Q: What does optB88-vdW//rev-vdW-DF2 give for COH* → OH* + C* on Al/Sc-terminated Al3Sc(111) (remark: the same calculation in rev-vdW-DF2 missed its lab check; no saddle, as the path falls straight to the products)?
A: The ΔE_max of the proposed path vs. adsorbed reactant is 0.44 eV.

Q: What does transition-state theory with Eckart tunneling on PW6B95-D3(BJ)//ωB97X-D3(BJ) give for the gas-phase abstraction Ir(EtCp)(chd) + CH3 → Ir(cyclo[C(CHCH3)CHCHCHCH])(chd) + CH4 (chd: 1,3-cyclohexadiene) (remark: not checked against measurements)?
A: The common logarithm of the high-pressure limiting rate coefficient in cm³ molecule⁻¹ s⁻¹ at 100 °C is -16.6, the common logarithm of the high-pressure limiting rate coefficient in cm³ molecule⁻¹ s⁻¹ at 200 °C is -16.0, the common logarithm of the high-pressure limiting rate coefficient in cm³ molecule⁻¹ s⁻¹ at 300 °C is -15.6 and the common logarithm of the high-pressure limiting rate coefficient in cm³ molecule⁻¹ s⁻¹ at 400 °C is -15.2.

Task: estimate the r2SCAN result for tetragonal (P42/nmc) ZrO2 with Ca on 3.12% of the cation sites and compensating vacancies on 1.56% of the O sites (clamped to the polar phase's (001) plane at -2% biaxial strain, in its own lowest orientation, one quasi-random Zr31CaO63 cell) (remark: not checked against measurements).
Answer: shortest pseudocubic lattice parameter 4.974 Å, intermediate edge length of the pseudocubic cell 5.142 Å and length of the longest pseudocubic cell edge 5.182 Å

Task: estimate the r²SCAN-D4/SMD//B3LYP-D4 result for the aqueous oxidation of the Si-H bond of Si(OSiH3)3-H (a cluster model of silicon's native oxide) by H2O2 with NH3 (3 further explicit waters, etchant at 1 mol/L, its parts already together, multistep oxidation) (remark: this method missed its lab check).
Answer: Gibbs energy of activation at 25 °C taken as the largest increase from the reactants or any preceding minimum 59.7 kJ/mol and log10 k (Eyring, per bond, k in s⁻¹, 25 °C, 1 M preassociated etchant) 2.3

Task: estimate the harmonic transition-state theory on r²SCAN+rVV10//rev-vdW-DF2 result for *CH3CH2C → *CH3CHC + *H over Rh(111) (remark: the same calculation in rev-vdW-DF2 missed its lab check on barriers; the slab's lower magnetic state isn't used).
Answer: log10(k1/s⁻¹), forward step, T = 200 °C 6.5, log10(k1/s⁻¹), forward step, T = 300 °C 7.6, log10(k1/s⁻¹), forward step, T = 400 °C 8.4 and base-10 logarithm of the per-site reverse rate constant in s⁻¹ at 300 °C and unit coverages 6.9

Q: What does r2SCAN give for an O atom (bonded to 3 In; 2.69 Å from the defect) at interstitial H (charge -1; as a hydroxyl; nearest metals In at 2.7 Å, In at 2.9 Å, In at 2.9 Å, In at 3.0 Å and In at 3.2 Å) in amorphous In2O3 (remark: not checked against measurements; a learned potential made the glass; the structure isn't a minimum in HSE06; it may ionize in a larger cell; metals trap two of the electrons, and in HSE06 such forms are almost never as stable as charge +1; includes a lasting rearrangement of the glass; without the cell's charged background, about 0.2 eV higher per unit of positive charge; with the core hole its sign may differ)?
A: The O 1s binding energy shift without final-state effects, relative to the O average in the defect-free film is -0.21 eV and the initial-state ΔBE(O 1s) vs. the same atom without the defect is -0.16 eV.

Task: estimate the r2SCAN result for a Ga atom (with a share of the trapped electrons; neighbours O at 1.98, 1.99 and 2.02 Å; nearest metal Zn at 2.50 Å; 1.62 Å from the defect) at an O vacancy holding one H (charge -1; as H on metal; the missing O was bonded to 1 In, 1 Ga and 2 Zn; nearest metals Zn at 1.4 Å, Ga at 1.6 Å, Zn at 2.3 Å, In at 2.4 Å and Ga at 3.4 Å) in amorphous In-Ga-Zn oxide (In:Ga:Zn = 1:3:2) (remark: a learned potential made the glass; it may ionize in a larger cell; metals trap two of the electrons, and in HSE06 such forms are almost never as stable as charge +1).
Answer: increase in s-electron count within the atomic sphere relative to the same atom without the defect 0.21

Q: What does PBE0-D3(BJ) give for the gas-phase reaction Sn(CF3)Cl3 → Sn(CF3)Cl2 + Cl?
A: The reaction enthalpy for bond cleavage at 298 K is 348.2 kJ/mol and the entropy of reaction at 298 K and 1 bar is 148 J/(mol K).

Task: estimate the scalar-relativistic r²SCAN result for the H + Y system (two neutral atoms in free space) (lowest-energy electronic state found).
Answer: excitation energy from the lowest to the next electron configuration found at 0.05 Å 0.08 eV, excitation energy from the lowest to the next electron configuration found at 0.07 Å 0.17 eV, excitation energy from the lowest to the next electron configuration found at 0.1 Å 0.14 eV, excitation energy from the lowest to the next electron configuration found at 0.125 Å 0.13 eV, excitation energy from the lowest to the next electron configuration found at 0.15 Å 0.13 eV and excitation energy from the lowest to the next electron configuration found at 0.2 Å 0.14 eV

Q: What does dielectric-dependent r²SCAN hybrid on r²SCAN geometries give for the undissociated screw dislocation in InP (F-43m, No. 216) (Burgers vector 1/2⟨110⟩, line along ⟨110⟩, core structure: shuffle set, in the middle of a six-membered ring, dipole array with cores 20 Å apart) (remark: the same calculation in r2SCAN missed its lab check)?
A: The excess core energy per unit length over the most stable r2SCAN core structure is 0.011 eV/Å.

Task: estimate the r²SCAN+rVV10 result for the reaction B-O + H2O → B-OH + H-O of one molecule with one B-O bond in borosilicate glass with four B to 15 Si (modelled as Si30B8O72) (at one 1.36 Å bond picked as typical, with the attacked B bonded to 3 O, and the leaving O to 1 B and 1 Si at an angle of 150° to the bond, in the product) (remark: the glass is a bond-switching model).
Answer: net atomic charge on the attacked B (Bader) 2.42 e, QTAIM charge of the leaving O atom -1.50 e, net Bader charge on the reacting molecule's O -1.43 e and net atomic charge of the transferred H from Bader analysis 0.68 e

Task: estimate the LAK on r²SCAN geometries result for an O atom (neighbours Ga at 1.87 Å (which has 4 O), Zn at 1.91 Å (3 O), Zn at 1.96 Å (4 O); 2.8 Å from the defect) at an O vacancy (charge +1; the missing O was bonded to 4 Zn; nearest metals Zn at 1.8 Å, Zn at 2.0 Å, Zn at 2.1 Å, Ga at 2.9 Å and Zn at 3.0 Å) in amorphous Ga-Zn-O with Ga:Zn = 1:2 (remark: not checked against measurements; a learned potential made the glass; this form is never the stable one in HSE06).
Answer: A_iso(¹⁷O) -36.4 MHz, ¹⁷O hyperfine tensor eigenvalue closest to zero -28.2 MHz, intermediate-magnitude ¹⁷O A-tensor principal component -28.3 MHz and largest-magnitude ¹⁷O A-tensor principal component -52.6 MHz

Q: What does ωB97X-D3(BJ) give for the gas-phase abstraction Mo((CH3)3CN)2(N(CH3)2)2 + H → Mo(CH3C(CH2)(CH3)N)((CH3)3CN)(N(CH3)2)2 + H2 (remark: a species has a lower, rearranged form)?
A: The Hirshfeld stockholder charge on the first product's molybdenum atom is 0.76 e.

Q: What does HSE06 give for a H atom occupying a Se lattice site in cristobalite-like GeSe2 (I-42d, No. 122)?
A: The d_min(H–Ge), q = +1 is 1.53 Å, the distance of the H atom from the lattice site, charge +1 is 0.81 Å, the d_min(H–Ge), q = 0 is 1.79 Å, the distance of the H atom from the lattice site, charge 0 is 0.94 Å, the d_min(H–Ge), q = -1 is 1.53 Å and the distance of the H atom from the lattice site, charge -1 is 0.93 Å.

Task: estimate the optB88-vdW//rev-vdW-DF2 result for the reaction RuCp2* → Ru(Cp)* + (Cp)* on Ru(0001) precovered with 1.3 (Cp) per nm² (1.59 nm² cell) (remark: the same calculation in rev-vdW-DF2 missed its lab check on clean surfaces' barriers; DFT didn't follow the whole path; it binds differently on the clean surface; the clean surface's value is doubtful).
Answer: transition-state energy relative to that on the clean surface, both referenced to the gas phase 0.50 eV

Q: What does RPBE give for interfacial H at coincident Cu(111)/w-AlN(0001) (Al-terminated) (A = 0.72 nm² per solute, coincidence lattice of 13:9 surface meshes, azimuthal rotation 13.9°, AlN strained by -2.2% and -2.2%) (remark: not checked against measurements; an idealized interface, with no sites tried inside the AlN)?
A: The solute binding energy at the most stable site relative to an interstitial site in bulk Cu, negative if bound is -0.29 eV.

Task: estimate the r²SCAN+rVV10 result for TiO2 in the rutile structure with Ti partially replaced by Y and P (1 and 1, respectively, in 8 formula units) (stress-free P1 structure, lowest-energy arrangement identified) (remark: not checked against measurements).
Answer: Ti-site ECoN 4.9, Δr_max(Ti) from the ideal site 0.27 Å, mean phosphorus–ligand distance 1.544 Å, shortest bond distance involving phosphorus 1.536 Å, P-site ECoN 4 and Δr_max(P) from the ideal site 0.76 Å

Task: estimate the a collision-limit estimate on r²SCAN-D4//PBE0-D3(BJ) result for the gas-phase reaction MnCl3 → MnCl2 + Cl (remark: not checked against measurements).
Answer: log10 of an upper bound on the high-pressure rate constant in s⁻¹ at 200 °C -8.8, log10 of an upper bound on the high-pressure rate constant in s⁻¹ at 300 °C -4.6 and log10 of an upper bound on the high-pressure rate constant in s⁻¹ at 400 °C -1.6

Q: What does r²SCAN on HSE06 geometries give for Si on C's site next to a vacancy of C in 4H-SiC (P63mc) (4H polytype, charge -1, spin 1/2, on the quasi-cubic site of C and the quasi-cubic site of C, about C1 symmetry, nucleus: Si with 4 C at 1.87 to 1.89 Å, 3.17 Å from the atom with the most spin)?
A: The N↑ − N↓ in the atom's Voronoi cell is 0.004 electrons.

Task: estimate the r²SCAN with a full core hole result for an O atom (neighbours In at 2.03 Å (which has 4 O), In at 2.11 Å (6 O), In at 2.11 Å (6 O)) in amorphous mixed oxide of indium, gallium and zinc in the atomic proportions 3:1:1 (quenched structure 3, no defects, broadening of 1 eV, energy axis shifted so the ZnO peak matches experiment) (remark: such values missed their lab check; a learned potential made the glass).
Answer: E_onset (O K-edge, σ = 0.25 Mb) 531.24 eV, center of mass of the O K-edge XAS spectrum between 528 and 548 eV 538.16 eV, O K-edge XAS peak position (1st of 3 peaks) 533.0 eV, O K-edge NEXAFS peak energy (2nd peak out of 3) 535.4 eV and energy of the 3rd of 3 peaks in the O K-edge XAS spectrum 537.6 eV

Task: estimate the r²SCAN with half a core hole result for the O atom (of those within 4 Å) whose 1s level changes most at an O vacancy (charge 0) in amorphous mixed oxide of indium, gallium and zinc in the atomic proportions 5:1:3 (remark: such values missed their lab check; a learned potential made the glass; some sites may ionize in a larger cell; some sites aren't minima in HSE06).
Answer: O K-edge XANES centroid energy (max. of 15 sites, range 528–548 eV, broadening 1 eV, calibrated to the expt. ZnO peak) 539.18 eV, 1σ spread of the O K-edge absorption centroid over 15 sites 0.34 eV, O K-edge XAS onset shift vs. the same atom without the defect (mean of 15 sites) -0.43 eV, displacement of the oxygen K-edge absorption threshold energy from the same atom's defect-free value, minimum over 15 sites -1.55 eV, O K-edge absorption onset shift relative to the same atom without the defect, maximum over 15 sites 0.23 eV and 1σ(ΔE_onset) for O K-edge absorption over 15 sites 0.42 eV

Task: estimate the binary-encounter-Bethe (BEB) theory on Hartree-Fock orbitals with an ωB97M-V threshold result for gaseous SeHPh (name: hydrido(phenyl)selenium) (remark: not checked against measurements).
Answer: total electron ionization (EI) cross-section maximum 16.8 Å² and incident electron energy at maximum ionization cross section 70 eV

Task: estimate the rev-vdW-DF2 result for C2H5* + O* -> CH3CH* + OH* on Pt (111).
Answer: length of the breaking C-H bond in the transition state 1.33 Å, H···O distance in the TS geometry (bond making) 1.25 Å, rigid-slab imaginary frequency at the first-order saddle point, given as a positive number 1320 cm^-1, net atomic Bader charges summed over the adsorbate in the transition state -0.44 e and change in forward activation energy on including zero-point energy -0.17 eV

Q: What does r2SCAN give for the O-Te pair (O_i–Te_Si) in Si (charge +1, Cs symmetry, local vibrational mode: the highest of 2, an asymmetric Si-O-Si stretch)?
A: The fractional contribution of the defect's oxygen atom to the kinetic energy of the mode is 0.80, the fraction of the mode's kinetic energy on a Si atom 1.60 Å from the defect's O atom is 0.13, the fraction of the mode's kinetic energy on a Si atom 1.63 Å from the defect's O atom is 0.07 and the angle between ⟨111⟩ and the displacement of the defect O atom is 4 deg.